Computed values

rhombohedral ordered HTa0.5Nb0.5O3 in R3 was studied in DFT-LDA (remark: doubtful: it includes the strain energy of another functional's geometry), where its formation enthalpy equals -2.33 eV/atom.
TiMo in R-3m was studied in WC (remark: doubtful: it includes the strain energy of another functional's geometry), where its formation enthalpy equals 0.17 eV/atom.
orthorhombic ordered Mg0.25Cd0.375Hg0.375Se in P222 was studied in PET-OMAD-S+D3(BJ) (machine-learned potential), where its formation enthalpy equals -0.51 eV/atom.
Within LAK, hexagonal LaGaPb in P6_3/mmc (remark: doubtful: it includes the strain energy of another functional's geometry) is found to have a formation enthalpy of -0.45 eV/atom.
trigonal In6N2As3Sb in P3m1 was studied in PBEsol+D3, where its formation enthalpy equals 0.03 eV/atom.
Within PBE+D3, HgCdSe2 in P3m1 is found to have a formation enthalpy of -0.43 eV/atom.
AlBP2 in P-4m2 was studied in SevenNet-0 (machine-learned potential), where its formation enthalpy equals -0.30 eV/atom.
monoclinic Cr4TiVC4 in C2/m was studied in GGA-PBE, where its formation enthalpy equals -0.32 eV/atom.
trigonal ordered Si0.125Ge0.875 in P3m1 was studied in rSCAN (remark: doubtful: it includes the strain energy of another functional's geometry), where its formation enthalpy equals 0.01 eV/atom.
Within rVV10, monoclinic TiPtS2Se2 in C2/m is found to have a formation enthalpy of -0.74 eV/atom.
Within MACE-MPA-0 (machine-learned potential), tetragonal LaTiSi in I4_1md is found to have a formation enthalpy of -0.32 eV/atom.
NbWSi4 in F222 was studied in GGA-PBE (remark: doubtful: it includes the strain energy of another functional's geometry), where its formation enthalpy equals -0.36 eV/atom.
Within r2SCAN meta-GGA, cubic Na2KScF6 in Fm-3m (remark: doubtful: it includes the strain energy of another functional's geometry) is found to have a formation enthalpy of -3.31 eV/atom.
Within GGA-PBE, cubic HfOSe in F-43m is found to have a formation enthalpy of -1.45 eV/atom.
Within r2SCAN meta-GGA, trigonal MoTiTe4 in P-3m1 (remark: doubtful: it includes the strain energy of another functional's geometry) is found to have a formation enthalpy of -0.45 eV/atom.
Within GGA-PBEsol, InGa3O6 in Cm is found to have a formation enthalpy of -1.87 eV/atom.